Computed values

[PBE+D3(BJ)] Al4Se3S (P3m1): reciprocal of the direction-averaged inverse hole effective mass = 0.457 m₀
[PBEsol+D3(BJ)] MgGeN2 (R3m): average volume per atom = 12.0 Å^3/atom